Simulation summary

* SiHF₃* dissociation to SiF₃* + H* on Si-terminated IrSi(011) (cell axes ordered b < a < c): r²SCAN+rVV10//rev-vdW-DF2 (remark: not checked against measurements) surface reaction energy ΔE, each adsorbate in its own cell -1.62 eV
* the reaction CH3O* → HCHO* + H* on Si-terminated ZrSi2(021) (axes c < a < b): r²SCAN+rVV10//rev-vdW-DF2 (remark: the same calculation in rev-vdW-DF2 missed its lab check) Ea from the adsorbed reactant 1.74 eV
* In-Ga-Zn oxide (amorphous, 2:2:1 metal atomic ratio), O atom (bonded to 2 In, 1 Ga and 1 Zn at 1.86 to 2.23 Å), defect-free, quenched sample 1: r2SCAN (remark: such values missed their lab check; a learned potential made the glass) C_Q (e²qQ/h) of ¹⁷O 0.99 MHz, ηQ 0.72
* Nb (Im3̄m), O diffusing interstitially, path: the lowest for long-range travel: PBEsol (remark: this method makes the host too soft in shear; an unconfirmed saddle; this method missed its lab check) minimum ∂Em/∂ε_biax over orientations, (110) plane, tensile strain positive -31 meV/%, strain derivative of the migration barrier for biaxial strain in the (110) plane (tensile positive), maximum over orientations 16 meV/%, minimum strain derivative of the migration barrier over orientations, uniaxial stress along [100] (tensile strain positive) -27 meV/%, largest (most positive) strain coefficient of the migration energy among orientations, under uniaxial tension along [100] 24 meV/%
* additional N atom in a-WSi₂, in one cell, at the most stable site, with nearby atoms Si 1.72, Si 1.74, Si 1.76 Å away, without zero-point energy: r2SCAN (remark: not checked against measurements; a learned potential made the glass) ΔE_sol per atom from N₂(g) at the lowest-energy site -1.10 eV
* amorphous Si₃N₄ with 4.3×10¹⁴ cm⁻² NH₂ and 4.3×10¹⁴ cm⁻² NH, reaction Ru(tmm)(CO)3 → Ru(tmm)(CO)2* + CO (Ru(tmm)(CO)3 = tricarbonyl(trimethylenemethane)ruthenium) at a full inhibitor layer of 1,2,4-triazole (bound by triazole + NH2* → C2H2N3* + NH3; 3.4 per nm²), 1.16 nm² cell, gas at 10 Pa: transition-state theory on optB88-vdW//r²SCAN+rVV10 (remark: not checked against measurements; a higher saddle may lie on the way; its edge-sharing tetrahedra may be unusually reactive; one patch of a glass that a learned potential made; the slab has a lower form; with estimated vibrations) log10 of the rate constant from the adsorbed state in s⁻¹ at 250 °C -4.7
* anatase TiO₂ supercell of 8 formula units containing 2 N substituted for O and 1 O vacancy, lowest arrangement found, stress-free, space group C2/m: r²SCAN+rVV10 (remark: not checked against measurements) computed energy band gap 2.0 eV
* cubic Laves phase LaOs₂, r2SCAN structure: r²SCAN + Boltzmann transport with a constant mean free path (remark: this method missed its lab check) initial slope dρ_H/dB of the ordinary Hall resistivity at 295 K (negative if electron-like) 2.46 ×10⁻¹⁰ m³/C
* cyclo[CH(SiH₃)CHCHCHCH]* → cyclo[CH(SiH₂)CHCHCHCH]* + H* on Si-terminated RhSi(011) (MnP type, b < a < c): optB88-vdW//rev-vdW-DF2 (remark: not checked against measurements; a pose with a barely broken bond is lower) surface reaction energy ΔE, each adsorbate in its own cell -1.06 eV
* a-Ga-Zn-O (Ga:Zn = 2:1) containing an O_i defect, at a site where it rests at charge 0 as a peroxide ion, with O bonded to Ga at 1.92 Å, Zn at 1.96 Å, and O bonded to Ga at 1.87 Å: HSE06 (remark: a learned potential made the glass; not checked against measurements, and a related check on crystals missed; a single hole may be bound too weakly; one site in one model; a lower form of another sort isn't counted) effective electron correlation energy (U) -0.50 eV
* Mo(110) with adsorbed CH₃: detailed balance with unit sticking on rev-vdW-DF2 (remark: this method missed its lab check on binding energies) log10(k_des/s⁻¹) at 200 °C -11.1, log10(k_des/s⁻¹) at 300 °C -6.3, log10(k_des/s⁻¹) at 400 °C -2.9
* In-Ga-Zn oxide (amorphous, 1:1:4 metal atomic ratio), O atom (bonded to 2 Ga and 1 Zn at 1.85 to 1.92 Å), defect-free, quenched sample 1: LAK on r²SCAN geometries (remark: such values missed their lab check; a learned potential made the glass) C_Q (e²qQ/h) of ¹⁷O 5.21 MHz
* amorphous InGaZnO4 of low density (5.53 g/cm³), Zn atom (neighbours O at 1.99, 1.99 and 2.03 Å; H at 1.76 Å; nearest metal Ga at 2.89 Å; 1.76 Å from the defect) at an O vacancy holding one H (charge +1; as H on metal; the missing O was bonded to 3 In and 1 Zn; nearest metals In at 1.8 Å, In at 2.5 Å, In at 2.8 Å, In at 2.9 Å and Zn at 3.0 Å): LAK ΔSCF on r²SCAN geometries (remark: not checked against measurements; a learned potential made the glass; without the cell's charged background, about 0.2 eV higher per unit of positive charge) Zn 2p core-level shift (CLS) from the mean Zn binding energy in the pristine film 0.56 eV
* monoclinic HfO2 (P21/c), C on O's site next to C on O's site, charge -2, on the O site with 4 Hf at 2.14 to 2.25 Å and the O site with 3 Hf at 2.04 to 2.14 Å, atom: C with 1 C at 1.55 Å and 4 Hf at 2.11 to 2.25 Å, part of the defect: r2SCAN QTAIM atomic charge of C in the ground state -1.43 e
* H_O in a-GaZnO (Ga:Zn = 1:5), charge +1, with H bonded to Zn at 1.68 Å, Zn at 1.90 Å, Zn at 2.09 Å, and 2.65 Å from the nearest O: r2SCAN (remark: a learned potential made the glass; this method's wavenumbers just missed their lab check) highest-frequency H vibrational mode (harmonic) 1400 cm^-1, QB(H) -0.47 e
* gas-phase dissociative electron attachment e⁻ + Ir(dmae) → Ir⁻ + dmae, dmae: 2-dimethylaminoethoxo: B2GP-PLYP-D3(BJ)//ωB97X-D3(BJ) (remark: not checked against measurements) thermodynamic threshold (T = 0 K) 2.15 eV
* process e⁻ + SiH₂(CO) → SiH₂⁻ + CO (DEA, gas phase): PBE0-D3(BJ)//ωB97X-D3(BJ) (remark: not checked against measurements) thermodynamic threshold (T = 0 K) 0.11 eV
* TiO₂ with an amorphous structure, reaction Ti-O + HF → Ti-F + H-O of one molecule with one Ti-O bond, at one 1.78 Å bond picked for a low transition state, with the attacked Ti bonded to 5 O, and the leaving O to 2 Ti at an angle of 131° to the bond: r²SCAN+rVV10 (remark: not checked against measurements; a learned potential made the glass; other bonds change too; the search is unsure in glasses with a metal; the energy may include a settling of the glass) insertion energy of the intact molecule from the gas phase to a site beside the bond in the empty glass -0.35 eV
* Σ99 (771)[1-10] symmetric tilt grain boundary in fcc Cu: r2SCAN (remark: may depend on the cell's size) min. Cu-Cu interatomic distance, d_min 2.29 angstrom
* the gas-phase dissociation TaO(NH2)2 → Ta(NH2)2 + O: PBE0-D3(BJ)//ωB97X-D3(BJ) (remark: not checked against measurements) 0 K bond dissociation energy 8.20 eV
* the reactant complex of the gas-phase ligand exchange Ni(acac)2 + BH3 → NiH(acac) + BH2OC(CH3)(CHC(CH3)(O)), triplet; acac: acetylacetonate: ωB97X-D3(BJ) (remark: a ground state's spin is unsure) ΔS(298 K, 1 bar) relative to separated reactants -160.9 J/(mol K)
* OH-terminated α-cristobalite SiO₂(101) with 4.9 single Si-OH groups per nm², band of the O-H stretch of hydrogen-bonded OH bonded to Mo and Si (one mode per cell) at the reacting site after the step Mo(CO)6 → Mo(CO)5* + CO, 1.6 nm² cell: PBEsol (remark: not checked against measurements; the product may have lower forms; rough, from few k-points) per-cell infrared absorption intensity summed over x and y in the surface plane 1200 km/mol
* reaction in which H₂O₂ oxidises the Ge–Ge bond of the germanium model fragment GeH(GeH₃)F-GeH₃ in an aqueous medium, 3 further explicit waters, etchant at 1 mol/L, multistep oxidation: LC-ωPBE-D3(BJ)/SMD//B3LYP-D4 (remark: this method missed its lab check; the change with temperature is unreliable; ωB97M-V's barriers for Ge and SiGe are far above those from measured etch rates) log₁₀(k_TST/s⁻¹) per bond (80 °C, [etchant] = 1 M) -11.4
* cubic AlAs, O atom occupying an As lattice site (OAs), charge -1, O relaxed off the site: HSE06 interatomic distance from O to each of its 2 nearest Al among the neighbours of O and of its original site 1.85 angstrom, O–Al stretching force constant for the 2 nearest Al atoms among the neighbors of O and of its initial site 7.4 eV/Å², O–Al distance for the 3rd nearest Al atom among the neighbors of O and of its initial site 1.99 angstrom, radial force constant for the 3rd shortest O–Al contact (counting Al atoms neighbouring O or its unrelaxed site) 1.2 eV/Å², distance r(O–Al) to the 4th nearest Al (counting atoms neighbouring O or its site before relaxation) 3.14 angstrom, O–Al bond-stretching force constant (4th closest Al atom among the neighbours of O and of its original site) 0.5 eV/Å²
* pair of neutral Rb and Nb atoms in vacuum, lowest electronic state found: scalar-relativistic r²SCAN energy of the highest occupied orbital at an internuclear distance of 0.3 Å -2.95 eV, energy of the highest occupied orbital at an internuclear distance of 0.35 Å -4.46 eV, energy of the highest occupied orbital at an internuclear distance of 0.4 Å -4.75 eV, energy of the highest occupied orbital at an internuclear distance of 0.45 Å -5.57 eV, energy of the highest occupied orbital at an internuclear distance of 0.5 Å -4.50 eV, energy of the highest occupied orbital at an internuclear distance of 0.6 Å -4.67 eV
* gas-phase dissociative electron attachment e⁻ + IrCp(C2Me2) → Ir(C2Me2) + Cp⁻, C2Me2: 2-butyne: PBE0-D3(BJ)//ωB97X-D3(BJ) (remark: not checked against measurements) thermodynamic threshold (T = 0 K) 3.13 eV
* Ag substituting for Sc at the Σ5 (210)[001] symmetric tilt grain boundary in L1_2-Al₃Sc, one solute atom per 1.12 nm²: RPBE (remark: not checked against measurements; the solute relaxes over 1 Å off that site) lowest segregation energy, referenced to a substitutional site in bulk Al₃Sc (negative values favour segregation) -0.90 eV
* tetragonal BaTiO₃(001) film (space group P4mm) between two short-circuited RuO₂-terminated SrRuO₃(001) electrodes, 17 cation planes thick, ending in BaO, cubic perovskite SrRuO3 strained to fit the film, abrupt single-domain model, with Pb in place of all the outermost cations at its top interface, polarized away from the top interface: LDA on r²SCAN+rVV10 geometries (remark: not checked against measurements; a band edge is near the Fermi level in r2SCAN+rVV10, so carriers may spill into the film) out-of-plane electric field in the film (negative when opposite to the polarization) -1.9 MV/cm
* zinc blende AlP, Ge atom occupying a P lattice site (GeP): r2SCAN (remark: the spin is unsure) N_unpaired (q = 0) 1, N_unpaired (q = -1) 0.0, Ge local moment for q = 0 (PAW sphere) 0.22 μB
* aqueous acid etch step on an oxidized Ta nitride surface (cluster TaO(OH)₂-NHTaO(OH)₂, Ta-N bond hydrolyzed with H₃O⁺), 3 further explicit waters, etchant at 1 mol/L, hydrolysis: PBE0-D3(BJ)/SMD//B3LYP-D4 (remark: this method missed its lab check; the metal has fewer neighbors than in many solids, so may react far more easily than its film; the metal may hold too few waters; ωB97M-V's barriers on metals are below measured ones; forms with a further bridge, which can be much lower, were left out) activation free energy at 25 °C (largest rise from the reactants or any earlier minimum) 39.2 kJ mol⁻¹, log₁₀(k_TST/s⁻¹) per bond (25 °C, [etchant] = 1 M) 5.9
* S→Ir substitution (S in place of Ir) at the Σ3 (111)[11̄0] symmetric tilt GB in CsCl-structure IrAl, one solute atom per 0.62 nm²: PBEsol (remark: not checked against measurements; the fracture surfaces are metastable) Rice-Wang strengthening energy per solute atom (positive = strengthening, negative = embrittling), solute in its most stable site on either fracture surface -3.70 eV
* freestanding ZrO₂ membrane with (101) faces and 8 cation layers, derived from the polar oIII polymorph (Pca2_1), polar axis c, with 1 × (3 O replaced by 2 N) on each face per 37 Å² cell, faces named by its polarization as cut: r²SCAN+rVV10 (remark: not checked against measurements; the film left that phase as it relaxed, and what it became depends on the search) mean bond length of N bound to 4 cations (inside the film) 2.17 Å, mean Bader charge of N bound to 4 cations (inside the film) -1.68 e